Simulation summary

DFT-HSE06 predicts that AgAlGe2P4 (I-42m, tetragonal) has a volume of 20.7 Å³ per atom. DFT-PBEsol gives bismuth titanate (Bi4Ti3O12) (I-43d, cubic) a net magnetic moment of 0.00 μB per atom. r²SCAN+rVV10 gives RhTe3 (P21/c) a net magnetic moment of 0.00 μB per atom. DFT-HSE06 gives Ba3Al6Si2O16 (P1) a calculated band gap of 5.90 eV. DFT-r2SCAN predicts that the Ru4AlGe3 (110) surface (P4/mmm, tetragonal) has a work function of 4.78 eV. DFT-r2SCAN gives Ta2FeNi4 (C2/m, monoclinic) a net magnetic moment of 0.24 μB per atom. phonons at Γ and the response to a field (r²SCAN) gives Zn2GeSiAs4 (I-4, tetragonal) (temperature: 300, bands: hse06, carriers: electrons, doping: 19) a static permittivity, as AMSET was given it of 13.7 and a polar phonon's effective energy of 33 meV. r²SCAN+rVV10 gives mercury titanate (HgTiO3) (R-3, rhombohedral) a net magnetic moment of 0.00 μB per atom. DFT-r2SCAN predicts that CsCl-type TiOs has a shear modulus of 147 GPa and a Young's modulus of 372 GPa. DFT-HSE06 gives YMo(BO3)2 (R-3, rhombohedral) a calculated least direct gap of 3.95 eV. DFT-HSE06 predicts that tetragonal cesium azide has a calculated band gap of 5.49 eV. r²SCAN, harmonic gives Ti5B4C3 (P-3m1) a lowest optical phonon at Γ (negative if imaginary) by r2SCAN of 151 cm⁻¹, a highest phonon at Γ without the LO shift by r2SCAN of 882 cm⁻¹, a lowest phonon among the waves that double the cell (negative if imaginary) by r2SCAN of 81 cm⁻¹, a most imaginary phonon (negative, or 0 if there is none) by r2SCAN of 0 cm⁻¹, a top of the phonon spectrum by r2SCAN of 882 cm⁻¹ and a mean phonon frequency by r2SCAN of 502 cm⁻¹. DFT-r2SCAN gives Ga4AsP3 (P-43m, cubic) a net magnetic moment of 0.00 μB per atom. DFT-HSE06 gives SrCeCu2O4 (C2/m, monoclinic) (temperature: 300, grain: 50) a lattice thermal conductivity along c at 300 K by the Boltzmann equation in HSE06 of 8.50 W/(m K) and a share of the lattice thermal conductivity in HSE06 at 300 K that is left in grains of 50 nm of 39 %. DFT (LDA) predicts that La3Rh9SiB5 (P-62m, hexagonal) has a shear modulus of 101 GPa and a Young's modulus of 264 GPa. DFT-r2SCAN predicts that Ac2PdHg (Amm2) has a formation energy of -0.65 eV per atom. Boltzmann equation in the hybrid HSE06 predicts that Be2AlPN4 (Pc, monoclinic) has a share of the lattice thermal conductivity that is tunnelling between modes at 300 K by the Boltzmann equation in HSE06 of 0.19 %, a ratio of the best direction's lattice thermal conductivity to the worst's at 300 K by the Boltzmann equation in HSE06 of 1.12, a lattice thermal conductivity in its worst direction at 300 K by the Boltzmann equation in HSE06 of 84.79 W/(m K), a mean width of the phonons, as a share of their frequency, at 300 K by the Boltzmann equation in HSE06 of 0.24 % and a mean lattice thermal conductivity in HSE06 at 300 K of 88.8 W/(m K). r²SCANh predicts that K2AgAuS2 (C2/m, monoclinic) has a formation energy of -0.85 eV per atom. DFT-PBEsol predicts that the Ti2GaN (20-21) surface (P63/mmc, hexagonal) has a surface energy of 2.03 J/m². r²SCAN+rVV10 predicts that MgIn3N4 (P-43m, cubic) has a density of 5.93 g/cm³, an energy above competing phases of 196 meV/atom, a cohesive energy of 3.74 eV/atom and a states at Fermi level of 0.51 per eV per atom. DFT-r2SCAN predicts that ZnAl3ON3 (P3m1, trigonal) has a volume of 10.7 Å³ per atom. DFT-r2SCAN predicts that DyAlO3 (P63/mmc) has a shear modulus of 91 GPa and a Young's modulus of 235 GPa. linear response in r²SCAN predicts that Li2MgMo6CN8 (R3m, rhombohedral) has an electron-phonon coupling λ of 0.30. DFT-r2SCAN gives Sr7LaPt2 (C2/m, monoclinic) a density of 4.12 g/cm³ and a cohesive energy of 3.27 eV/atom. DFT-r2SCAN predicts that MnBe4 (R-3m, rhombohedral) has a shear modulus of 87 GPa and a Young's modulus of 208 GPa. r²SCAN+U+rVV10 gives Ni6PtO8 (Fm-3m) a largest atomic moment of 1.67 μB, a magnetisation of 0.00 T and a lead of parallel spins over the best other order of -101 meV per magnetic atom. r²SCAN+rVV10 gives Cu2Sb2Se3 (P21/m, monoclinic) a net magnetic moment of 0.00 μB per atom. DFT-r2SCAN gives LiGaB2O5 (Ima2, orthorhombic) a hydrostatic piezoelectric coefficient of 2.6 pC/N, a least principal strain coefficient in a field along the polar axis of -1.8 pC/N, a largest piezoelectric shear coefficient of 16.9 pC/N and a largest coupling of a shear thickness vibration of 9.3 %. DFT-r2SCAN predicts that the stannite-type Cu2HgSiTe4 (101) surface has a surface energy of 0.35 J/m². G₀W₀@r²SCAN, with spin-orbit coupling where it matters, averaged at 300 K, over all directions gives thallium indium diselenide (TlInSe2) (R3m, rhombohedral) (start: r²SCAN, carriers: electrons) a mean electron mass by G0W0 of 0.27 mₑ. DFT-r2SCAN predicts that the RaPbF6 (311) surface (Cmme, orthorhombic) has a surface energy of 0.42 J/m². r²SCAN+U predicts that TiNb4O5 (P4/m) has a shear modulus of 150 GPa and a Young's modulus of 376 GPa.